| crystal | case | functional | remark | result |
|---|---|---|---|---|
| amorphous ternary oxide containing gallium and zinc in a mole ratio of 1 to 2 | O vacancy (charge +1; the missing O was bonded to 3 Ga and 1 Zn; nearest metals Ga at 1.7 Å, Ga at 1.9 Å, Ga at 2.3 Å, Zn at 2.4 Å and Ga at 3.1 Å) | HSE06 on r2SCAN geometries | not checked against measurements; a learned potential made the glass; this form is never the stable one in HSE06 | second-moment width √M_2 of the full In, Ga and H ESR hyperfine envelope 35.9 mT; standard deviation σ of the entire In, Ga and H hyperfine pattern in ESR after removing the nucleus with the largest contribution 16.2 mT; spin participation number divided by the number of atoms in the cell (N ≈ 160) 0.062 |
| amorphous InGaZnO_x (In/Ga/Zn molar ratio 1/4/1) | O vacancy holding one H (charge 0; as H on metal; the missing O was bonded to 1 In and 2 Ga; nearest metals Ga at 1.7 Å, In at 2.2 Å, Ga at 2.9 Å, Ga at 3.2 Å and Ga at 3.6 Å) | HSE06 on r2SCAN geometries | not checked against measurements; a learned potential made the glass; it may ionize in a larger cell; this form is never the stable one in HSE06 | second-moment width √M_2 of the full In, Ga and H ESR hyperfine envelope 135.0 mT; standard deviation σ of the entire In, Ga and H hyperfine pattern in ESR after removing the nucleus with the largest contribution 12.0 mT; spin participation number divided by the number of atoms in the cell (N ≈ 170) 0.028 |
| amorphous ternary oxide containing gallium and zinc in a mole ratio of 5 to 1 | O vacancy holding one H (charge 0; as H on metal; the missing O was bonded to 2 Ga and 2 Zn; nearest metals Zn at 1.8 Å, Ga at 1.9 Å, Ga at 2.0 Å, Zn at 2.2 Å and Ga at 3.3 Å) | HSE06 on r2SCAN geometries | not checked against measurements; a learned potential made the glass; it may ionize in a larger cell; this form is never the stable one in HSE06 | second-moment width √M_2 of the full In, Ga and H ESR hyperfine envelope 160.1 mT; standard deviation σ of the entire In, Ga and H hyperfine pattern in ESR after removing the nucleus with the largest contribution 11.5 mT; spin participation number divided by the number of atoms in the cell (N ≈ 170) 0.022 |
| amorphous InGaZnO4 of low density (5.24 g/cm³) | O vacancy holding one H (charge 0; as H on metal; the missing O was bonded to 2 In and 1 Ga; nearest metals Ga at 2.0 Å, In at 2.3 Å, In at 2.9 Å, Ga at 3.0 Å and In at 3.5 Å) | LAK on r2SCAN geometries | not checked against measurements; a learned potential made the glass; it may ionize in a larger cell; this form is never the stable one in HSE06 | second-moment width √M_2 of the full In, Ga and H ESR hyperfine envelope 469.4 mT; standard deviation σ of the entire In, Ga and H hyperfine pattern in ESR after removing the nucleus with the largest contribution 39.9 mT; spin participation number divided by the number of atoms in the cell (N ≈ 170) 0.039 |